Y2La3Ge3 (P63/mcm, #193) was studied in r2SCAN meta-GGA, where its minimum La–Ge interatomic distance equals 3.07 Å and its minimum Y–Ge interatomic distance equals 3.20 Å.
Rh5TaTi4 (P4/mmm, #123) was studied in r2SCAN meta-GGA, where its average QTAIM atomic volume of Ti equals 9.5 Å³, its average QTAIM atomic volume of Ta equals 14.7 Å³ and its average QTAIM atomic volume of Rh equals 19.3 Å³.
Sc2Si (P-62m, #189) was studied in r2SCAN meta-GGA, where its K0 equals 86 GPa.
Within r2SCAN+rVV10, HgBiCsCl6 (P312, #149) is found to have a valence-band hole effective mass within the ab plane of 36 m_0 and an effective mass of holes in the c direction of 22 m_0.
Within r2SCAN meta-GGA, MnSmSbO (P4/nmm, #129) is found to have a Sm 5d orbital occupancy per atom of 1.4, a VBM-referenced center of mass of the occupied Sm 5d partial DOS of -4.44 eV, a Mn 3d orbital occupancy per atom of 5.5, a VBM-referenced center of mass of the occupied Mn 3d partial DOS of -3.26 eV, a Sb 5s orbital occupancy per atom of 1.7 and a VBM-referenced center of mass of the occupied Sb 5s partial DOS of -9.54 eV.
Within r2SCAN meta-GGA, Sr6CaHfB6O18 (R-3, #148) is found to have a valence-band hole effective mass within the ab plane of 11 m_0 and an effective mass of holes in the c direction of 5.5 m_0.
La5Si3N9 (Cmce, #64) was studied in r2SCAN meta-GGA, where its K0 equals 144 GPa.
The 151Eu Mössbauer effect in C7H13EuN2O12 (P-1, #2) was studied in r2SCAN+rVV10, where its ⟨δ⟩ relative to EuF3 equals 1.3 mm/s.
Within r2SCAN meta-GGA, Zr5Si2Bi2 (Cmce) is found to have an interband ε2 at 0.5 eV of 53, an interband ε2 at 0.75 eV of 50, an interband ε2 at 1 eV of 38, an interband ε2 at 1.25 eV of 27, an interband ε2 at 1.5 eV of 22 and an interband ε2 at 2 eV of 16.
Within r2SCAN+rVV10, CdBrCl (R3m, #160) is found to have an energy above the convex hull of 6 meV per atom, a cohesive energy of the solid of 2.61 eV/atom and a ρ_calc of 4.72 g/cm^3.
Within r2SCAN meta-GGA, Cd2AuAg (Fm-3m, #225) is found to have an interband ε2 at 3 eV of 8.3 and an interband ε2 at 5 eV of 2.4.
Pd4Ca2Sb3As (P-4m2, #115) was studied in r2SCAN meta-GGA, where its interband ε2 at 0.5 eV equals 85, its interband ε2 at 0.75 eV equals 51, its interband ε2 at 1 eV equals 35, its interband ε2 at 1.25 eV equals 27, its interband ε2 at 1.5 eV equals 16 and its interband ε2 at 2 eV equals 7.7.
Sn4RhLa2 (Amm2, #38) was studied in r2SCAN meta-GGA, where its La 5d partial density of states at the Fermi level per eV per La atom equals 0.59, its La 4f partial density of states at the Fermi level per eV per La atom equals 0.098, its Rh 4d partial density of states at the Fermi level per eV per Rh atom equals 0.57, its Sn 5s partial density of states at the Fermi level per eV per Sn atom equals 0.044 and its Sn 5p partial density of states at the Fermi level per eV per Sn atom equals 0.36.
Within r2SCAN meta-GGA, Ba3Sb2O8 (R-3m, #166) is found to have an O 2p orbital occupancy per atom of 5.2 and a VBM-referenced center of mass of the occupied O 2p partial DOS of -1.25 eV.
Within r2SCAN meta-GGA, Ga3Pd2NiMg3 (P-62m, #189) is found to have an interband ε2 at 0.5 eV of 96, an interband ε2 at 0.75 eV of 61, an interband ε2 at 1 eV of 37, an interband ε2 at 1.25 eV of 34, an interband ε2 at 1.5 eV of 29 and an interband ε2 at 2 eV of 14.
Ta2RbSe4 (C2/m, #12) was studied in r2SCAN+rVV10, where its net magnetic moment μ equals 0.0 μB/atom.
NpRbSeS (R3m, #160) was studied in r2SCAN+rVV10, where its in-plane (ab) electron effective mass equals 0.50 m_0 and its electron effective mass along the c axis equals 1.2 m_0.
Within r2SCAN meta-GGA, Pt2Pd9Co (P4/mmm, #123) is found to have a heat of formation of 0.0 eV/atom.
Within r2SCAN+rVV10 shifted to the HSE06 gap, cinnabar-type mercury selenide is found to have a n(E ⊥ c) at 589 nm of 3.49 and a refractive index for 589 nm light polarised parallel to the c-axis of 3.89. In experiments on HgSe (F-43m), the refractive index is 3.46 (at 589 nm).
Within r2SCAN meta-GGA, CoLa2 (C2/m, #12) is found to have a plasma energy ħω_p of 2.75 eV, a vF,rms of 3.61 ×10⁵ m/s, a product of electrical resistivity ρ and carrier mean free path λ of 25.1 ×10⁻¹⁶ Ω m², a lowest plasma frequency ωp of 1.78 eV, a largest intraband plasma frequency of 3.42 eV and a ρλ along the most favorable axis of 17.8 ×10⁻¹⁶ Ω m².
V3Si2O5(OH)4 (P31m) was studied in HSE06 hybrid DFT, where its magnitude of the largest V magnetic moment within atomic spheres equals 2.19 Bohr magnetons.
InCuHf (P63mc, #186) was studied in r2SCAN meta-GGA, where its ρλ product along the least favorable axis equals 56.4 ×10⁻¹⁶ Ω m².
HfNa2Se2S (C2/m, #12) was studied in r2SCAN meta-GGA, where its energy offset between the first and second valence bands equals 0.03 eV.
Within r2SCAN+U, CaMnF6 (R-3) is found to have a calculated direct gap Eg^dir of 3.89 eV.
Within r2SCAN+U, CrLi3Cl6 (R-3, #148) is found to have an electron effective mass of 8.50 m_0.
Within r2SCAN meta-GGA, RhLaF6 (Fm-3m, #225) is found to have an electron effective mass of 1.60 m_0.
Pt12Mg3Sb (P4/mmm, #123) was studied in r2SCAN meta-GGA, where its K0 equals 208 GPa.
C5H22B11NSn (P-1, #2) was studied in r2SCAN+SOC, where its valence-band spin splitting equals 0.00 meV, its valence-band spin-splitting coefficient α equals 0.00 eV Å, its SOC-induced conduction-band spin splitting equals 0.00 meV and its conduction band spin splitting parameter αc equals 0.00 eV Å.
Ni3Sn2 (R-3m) was studied in r2SCAN meta-GGA, where its interband ε2 at 3 eV equals 9.2 and its interband ε2 at 5 eV equals 10.
AuScY (Pnma, #62) was studied in r2SCAN meta-GGA, where its Y 4d orbital occupancy per atom equals 2.1, its EF-referenced center of mass of the occupied Y 4d partial DOS equals -1.74 eV, its Sc 3d orbital occupancy per atom equals 1.9, its EF-referenced center of mass of the occupied Sc 3d partial DOS equals -1.53 eV, its Au 5d orbital occupancy per atom equals 9.5 and its EF-referenced center of mass of the occupied Au 5d partial DOS equals -5.21 eV.
VNiZn2 (P4mm) was studied in r2SCAN meta-GGA, where its λ_dip (reflectance) equals 620 nm and its reflectance at the local minimum of the reflection spectrum equals 53 %.
Within r2SCAN meta-GGA, barium yttrium tantalate (C2/m, #12) is found to have an electron effective mass of 0.72 m_0.